{"formula": "Nb₃Sb₃O₁₃", "sg": "Cm", "xc": "r²SCAN", "remark": "has imaginary modes; without LO-TO splitting", "highest-frequency Γ mode without LO–TO splitting [cm⁻¹]": 907}
{"formula": "BeZnS₂", "sg": "Cm", "case": "600 K", "xc": "r²SCAN", "a-axis lattice thermal conductivity of a single 100 nm grain [W/m-K]": 3.5, "intragranular κ_lat along the b axis (grain size 100 nm) [W/m-K]": 6.4, "c-axis κph within one 100 nm crystallite [W/m-K]": 3.8}